reaction MoH(Cp)* → MoH* + (Cp)* on Mo/Si-terminated tetragonal MoSi2(110) | rev-vdW-DF2 (remark: the saddle has no imaginary mode on a rigid slab) | breaking Mo-C bond distance at the TS 3.25 Å | net adsorbate charge at the transition state from Bader analysis -0.69 e | zero-point vibrational energy correction to the forward reaction barrier -0.07 eV
gas-phase dissociative electron attachment e⁻ + YH(OiPr)2 → Y(OiPr)2 + H⁻ | PBE0-D3(BJ)//ωB97X-D3(BJ) (remark: not checked against measurements) | thermochemical reaction threshold ΔE(0 K) 2.15 eV
amorphous HfO2 surface at a coverage of 6.7 F atoms per nm², F atom (bonded to Hf of the surface) of reacted XeF2 (split into Xe (with no bond to the surface) and 2 × F (on Hf)), coverage 0.84 per nm² | PBEsol ΔSCF on r²SCAN+rVV10 geometries (remark: its lab check passed, but had no case like this; one small patch, and a learned potential made the glass; the surface is metastable, as it has a lower form; other products may be lower) | F 1s BE (vs. E_vac of the adsorbate-free surface, one-point calibration to experiment) 689.34 eV
borophosphosilicate glass (BPSG) with 3 B and 2 P atoms per 14 Si atoms (Si28B6P4O75 cell), reaction B-O + CH3OH → B-OCH3 + H-O of one molecule with one B-O bond, at one 1.38 Å bond picked for a low transition state, with the attacked B bonded to 3 O, and the leaving O to 1 B and 1 Si at an angle of 127° to the bond | r²SCAN+rVV10 (remark: the glass is a bond-switching model) | ΔZPE of the pre-reaction complex (vs. free molecule + bare glass) 0.07 eV | ZPE(TS) − ZPE(free gas) − ZPE(empty glass) -0.06 eV | zero-point energy correction to the reaction energy (relative to the free gas and the empty glass) 0.05 eV